- Al7Ru4Sb [P-1], widely separated impurity pair: DFT (r2SCAN) (remark: doubtful: the cells may differ in a second way, such as a distortion that only some of them made, so their differences needn't come from the stated change) interaction energy of the pair (negative for attraction) -0.712 eV
- MoTiW2S8 [P3m1], neutral V_S center (site 6 of 8), 48-atom host supercell: rVV10 density of states within about 0.4 eV of the Fermi level 0.186 states/eV per atom
- NbNi2Sn, (110) film, about 11 Å thick: DFT (r2SCAN) work function 4.6 eV
- monoclinic strontium orthosilicate, Cu_Si center, on 1 of 4 sublattice sites: DFT-PBEsol net spin moment of the cell 3 μB, largest spin moment on one atom 0.967 μB
- MoWS4 [Cmm2], 2D sheet, N = 2 layers: r2SCAN+D3(BJ) ionization energy 5.6 eV
- IrB3 [P63/mmc]: r2SCAN+D3(BJ) density of states within about 0.4 eV of the Fermi level 0.383 states/eV per atom
- ZrHfSe3Te [C2/m], 2D sheet, N = 2 layers: r2SCAN-L ionization energy 5.3 eV
- Pb7SnRu [P-6]: HISS volume 28 Å³/atom
- NiPtCo5Fe5 [Imm2], neutral V_Co center (site 2 of 5), 24-atom host supercell: DFT (r2SCAN) (remark: doubtful: the result may have an error that comes from the set-up or the analysis) mean outward shift of the defect site's first shell of neighbours -0.050 Å
- ZnHg2Te3 [P3m1], Sb_Hg center (site 1 of 2), on 1 of 8 sublattice sites: r2SCAN+rVV10 (remark: doubtful) substitution energy 1.7 eV
- GaZnRhIr [F-43m]: DFT-PBEsol Poisson's ratio (Hill average) 0.309
- BaZnGa [Pnma], (010) surface, 9.7 Å film: hybrid DFT (HSE06) density of states within about 0.2 eV of the Fermi level 0.305 states/eV per atom
- Ga3PtSr3Ge2 [P31m], neutral V_Sr center, supercell size: 27 atoms, reference: pure elements: r2SCAN+rVV10 defect formation energy 3.1 eV
- SrSi6 [Cmcm], Ni_Si center (site 2 of 3), on 1 of 36 sublattice sites: DFT (r2SCAN) substitution energy -1.5 eV
- RhWNb6 [I4/mmm], (100) surface, 11.4 Å thick film: EV93 work function 3.8 eV
- scandium aluminate perovskite, C_O center (site 1 of 2), 4.17% C doping: mBEEF net spin moment of the cell 2 μB, largest spin moment on one atom 0.756 μB
- Pd5Co [R32], Ir_Co center, on 1 of 4 sublattice sites: DFT-PBEsol density of states within about 0.4 eV of the Fermi level 1.482 states/eV per atom, spin polarisation near the Fermi level -34.35 %, net spin moment of the cell 13.43 μB, largest spin moment on one atom 2.213 μB
- AgGdSi [P-62m]: DFT (r2SCAN) transverse speed of sound in a polycrystal 2.621 km/s, elastic Debye temperature 316.9 K
- nickel tantalate (NiTa2O6) [P42/mnm], (100) surface, 9.5 Å thick film: r2SCAN+rVV10 ionization energy 7.5 eV
- V6TeSe [Pm-3]: DFT-PBEsol volume 14 Å³/atom
- In6N5As [P3m1], neutral V_N center (site 2 of 5), supercell size: 36 atoms, reference: pure elements: PET-OMat-S (machine-learned potential) defect formation energy 1.2 eV
- Zr3Hf2C5 [C2/m], (100) surface, 14.2 Å thick film: hybrid DFT (HSE06) work function 3.6 eV
- MoTa3 [I4/mmm], neutral V_Ta center (site 3 of 3), 32-atom host supercell: DFT-PBEsol density of states within about 0.4 eV of the Fermi level 1.048 states/eV per atom
- Fe5Pt3PdNi [P4mm]: EAM (force field) volume 13 Å³/atom